* pseudomorphic V on monolayer h-BN, 3 ML coverage: r²SCAN+rVV10 vacuum level relative to the Fermi level 5.57 eV, closest film–substrate contact to N, first film layer 2.13 Å, net Bader charge per atom of the first layer 0.31 e, absolute value of the Hirshfeld-projected spin moment per atom, top layer 0.00 μ_B, d-band centre of the outermost atomic layer, referenced to the Fermi energy 0.73 eV
* gas-phase reaction Ir(Me-amd)(chd) + NH3 → Ir(NH2)(chd) + HMe-amd, Me-amd: N,N'-dimethylacetamidinato, chd: 1,3-cyclohexadiene: transition-state theory on CCSD(T)//PBE0-D3(BJ) (remark: not checked against measurements; the saddle lies below the separated products; the reactants first form a complex; the barrier from the reactants' complex may be much higher) log10 of the effective first-order rate constant in s⁻¹ for 100 Pa of coreactant at 200 °C -1.3, log10 of the effective first-order rate constant in s⁻¹ for 100 Pa of coreactant at 300 °C 0.5, log10 of the effective first-order rate constant in s⁻¹ for 100 Pa of coreactant at 400 °C 1.8
* freestanding (110)-oriented rutile TiO₂ (P42/mnm) film 4 cation layers thick, 2×1 surface supercell (38 Å²), each surface carrying 2 substitutional NH on O sites: one-shot HSE06 on r²SCAN+rVV10 orbitals and geometries (remark: this method missed its lab check; sensitive to the arrangement of H; the k-mesh can miss a band edge) ionisation energy I from bulk Ev (mean of top and bottom faces) 6.52 eV
* gaseous Fe(CO)(NO), name: carbonyl(nitrosyl)iron: ωB97M-V//ωB97X-D3(BJ) (remark: not checked against measurements; spin-contaminated) IE_v 7.54 eV, VEA 0.94 eV, adiabatic EA 1.23 eV, negative-ion vertical detachment energy 1.77 eV
* amorphous Al₂O₃ with 7.2 OH/nm², reaction O-H* + SiH3Cl → O-SiH2Cl* + H2, simulation cell cross-section 1.11 nm²: optB88-vdW//r²SCAN+rVV10 (remark: not checked against measurements; one patch of a glass that a learned potential made; other bonds change too; the slab has a lower form) E(adsorbed products) − E(separated reactants) -1.27 eV, reaction energy from the separated reactants to the separated products -1.22 eV, energy required to desorb the gaseous product 0.06 eV
* rutile SnO2 in P42/mnm, Ca on Sn's site: DD-RSH-CAM ZPL position for hole capture by a center of charge -1 2.11 eV, lattice relaxation energy for hole capture by the -1 charge state 1.25 eV, avg. phonon energy (h⁺ capture at q = -1) 51 meV, lower limit of the Huang-Rhys parameter for hole capture at q = -1 24.3, classical hole capture barrier (q = -1) 0.15 eV, emission peak energy for radiative hole capture in charge state -1 0.86 eV
* clean Ru(0001) surface, reaction C3H7O* → C3H6O + H* at a full inhibitor layer of isopropanol (bound by iPrOH → C3H7O* + ½ H2; 3.8 per nm²), simulation cell cross-section 1.57 nm²: RPBE//r²SCAN+rVV10 (remark: r2SCAN+rVV10 missed its lab check on layers' densities and losses; a higher saddle may lie on the way) energy barrier 0.85 eV
* gas-phase reaction e + Fe(CO)(NO) → NO⁺ + Fe(CO) + 2e: r²SCAN-D4//ωB97X-D3(BJ) (remark: not checked against measurements; the double hybrid and the other functionals disagree; a ground state's spin is unsure) 0 K thermochemical limit for the reaction 12.38 eV
* gaseous AuBr2⁺, singlet, rearranged, cation of: gold dibromide: ωB97X-D3(BJ) (remark: a ground state's spin is unsure; the ion may have a lower form) minimum Au-Br distance 2.436 Å, Br–Au–Br angle 38 °
* low-density amorphous InGaZnO₄ (5.53 g/cm³), Zn atom (neighbours O at 1.88 and 1.98 Å; H at 1.60 Å; nearest metal In at 2.74 Å; 1.6 Å from the defect) at an O vacancy holding one H (charge 0; as H on metal; the missing O was bonded to 2 In, 1 Ga and 1 Zn; nearest metals Zn at 1.6 Å, In at 2.1 Å, In at 2.7 Å, Ga at 3.2 Å and Zn at 3.5 Å): HSE06 on r²SCAN geometries (remark: a learned potential made the glass; this form is never the stable one in HSE06) integrated s spin density within the atom's PAW sphere -0.011 electrons, p contribution to the atom's net spin in its projector augmented-wave (PAW) sphere 0.022 electrons, local d spin magnetization in the PAW sphere 0.042 electrons
* H₂ on Si(100)(2×1) with a single OH and a single H on each dimer, the OH groups aligned on one side of the row, molecular adsorption, coverage 0.85 nm⁻²: ωB97M-V//r²SCAN+rVV10 (remark: not checked against measurements) E_slab+ads − E_slab − E_ads,free -0.09 eV
* amorphous silicon oxycarbide with 9% C and no H (modelled as Si42C10O64), reaction Si-O + H2 → Si-H + H-O of one molecule with one Si-O bond, at one 1.63 Å bond picked as typical, with the attacked Si bonded to 4 O, and the leaving O to 2 Si at an angle of 134° to the bond: PBE0-D3(BJ) on r²SCAN+rVV10 geometries (remark: barely checked against measurements; the glass is a bond-switching model; probably about 0.2 eV too low, to judge by coupled cluster on molecules) TS energy (relative to the isolated molecule and bare glass) 2.55 eV, Ea (from the molecule's lowest state next to the bond) 2.49 eV
* the gas-phase reaction AlMeCl2 + H2O → AlMeCl(OH) + HCl: ωB97M-V//PBE0-D3(BJ) (remark: not checked against measurements) ΔH_298K for the reaction 17.9 kJ mol⁻¹, ΔrG (298 K, 1 bar) 18 kJ mol⁻¹, ΔrG (500 K, 1 bar) 18 kJ mol⁻¹, ΔrG (700 K, 1 bar) 17 kJ mol⁻¹
* the aqueous cleavage of the Y-O bond of YCl2(H2O)-OY(OH)2(H2O) (a cluster model of Y2O3) by H2O2 (keeping its O-O bond), 3 further explicit waters, etchant at 1 mol/L, a path on which the metal first binds the new group: r²SCAN-D4/SMD//B3LYP-D4 (remark: this method missed its lab check; includes the metal's uptake of water; the metal may hold too few waters; forms with a further bridge, which can be much lower, were left out) reactant-complex free energy at 25 °C, referenced to the free reactants -89.6 kJ mol⁻¹, G_rel of the 1st TS (forming Y–O bond, 25 °C, zero at separated reactants) -59.2 kJ mol⁻¹, ΔG of the first intermediate (bond unbroken, new non-aqua ligand on the metal) vs. separated reactants at 25 °C -89.4 kJ mol⁻¹, free energy of intermediate 2, with the bond unbroken and a new non-aqua ligand on the metal centre, relative to the isolated reactants at 25 °C -101.7 kJ mol⁻¹, ΔG‡ of TS3 (step with 2 H transfers) with respect to the separated reactants at 25 °C -77.8 kJ mol⁻¹, Gibbs free energy of the third intermediate (bond intact, new non-water ligand on the metal) relative to the separated reactants at 25 °C -73.4 kJ mol⁻¹
* La-Ta co-doped m-Hf₀.₅Zr₀.₅O₂ (P21/c), 12.5 cat% La and 12.5 cat% Ta, zero external stress, random alloy modelled by one Hf₁₂Zr₁₂La₄Ta₄O₆₄ SQS: r²SCAN+rVV10 (remark: not checked against measurements) shortest axis of the pseudocubic unit cell 5.154 Å, intermediate axis length of the pseudocubic unit cell 5.276 Å, pseudocubic long-axis length 5.282 Å
* clean (100)-oriented TiN surface, Cl atom (in Cl3Hf; bonded to Hf, and to Ti of the surface; one of 3 alike) of the adsorbed product of the step HfCl4 → HfCl3* + Cl*, adsorbed at an areal density of 0.86/nm²: r²SCAN ΔSCF on r²SCAN+rVV10 geometries (remark: its lab check passed, but had no case like this; the program warned about the relaxation's electronic state; the product may have lower forms) Cl 2p3/2 binding energy (referenced to the Fermi level, calibrated to one measured line) 199.88 eV
* the reaction CCHCHCCHCHC* → CCHCHCCHCC* + H* on Rh(211): harmonic transition-state theory on r²SCAN+rVV10//rev-vdW-DF2 (remark: the same calculation in rev-vdW-DF2 missed its lab check on barriers; the slab's lower magnetic state isn't used) log10(kf/s⁻¹) at 200 °C 2.0, log10(kf/s⁻¹) at 300 °C 4.0, log10(kf/s⁻¹) at 400 °C 5.4, log10 of the backward rate constant in site⁻¹ s⁻¹ at 300 °C and unit coverages 6.9
* zinc-blende gallium monophosphide in F-43m, Ti_{Ga} center, each chemical potential set to the energy per atom of the pure element: rev-vdW-DF2 with HSE06 band edges (remark: not checked against measurements) E_form (EF at midgap) 0.62 eV, defect charge state q (EF at midgap) 0.00 e
* beta-trisilicon tetranitride in P6₃/m, Alᵢ center: HSE06 (remark: a lower state may be missing; a charge may not be stable; a further charge may be stable; the carriers may be the host's own; this method missed its lab check) lowest value of q among the stable charge states -5 e
* single gas-phase pair of neutral N and Ta atoms, lowest of the calculated electronic states: scalar-relativistic r²SCAN energy of the next electron configuration found above the lowest at 0.45 Å separation 0.13 eV, energy of the next electron configuration found above the lowest at 0.5 Å separation 0.47 eV, energy of the next electron configuration found above the lowest at 0.6 Å separation 0.83 eV, energy of the next electron configuration found above the lowest at 0.7 Å separation 0.07 eV, energy of the next electron configuration found above the lowest at 0.8 Å separation 0.01 eV, energy of the next electron configuration found above the lowest at 0.9 Å separation 0.15 eV
* the gas-phase reaction SiCpMe3 → SiCpMe2 + Me: ωB97M-V//PBE0-D3(BJ) bond dissociation enthalpy, ΔH_298 395.1 kJ mol⁻¹, ΔrG (298 K, 1 bar) 345 kJ mol⁻¹, ΔrG (500 K, 1 bar) 310 kJ mol⁻¹, ΔrG (700 K, 1 bar) 276 kJ mol⁻¹
* CsCl-type PdAl: RPBE + Boltzmann transport (remark: the same calculation in r2SCAN missed its lab check) resistivity due to electron-phonon scattering at 295 K 8.36 uOhm cm, resistivity due to electron-phonon scattering at 373 K 10.7 uOhm cm, resistivity due to electron-phonon scattering at 673 K 19.6 uOhm cm
* gaseous SnI3, name: tin triiodide: ωB97M-V//ωB97X-D3(BJ) (remark: not checked against measurements) IE_v 8.31 eV, AIE 7.74 eV, adiabatic EA 3.91 eV
* polar orthorhombic (Pca21) Hf0.5Zr0.5O2 with Ga on 3.12% of the cation sites and F on 1.56% of the anion sites, stress-free, one quasi-random Zr16Hf15GaO63F cell, uniform polarization reversal with the polar and spacer layers swapping roles: HSE06 on r²SCAN+rVV10 geometries (remark: another path to the same state is lower) theoretical band gap (at the transition state) 6.23 eV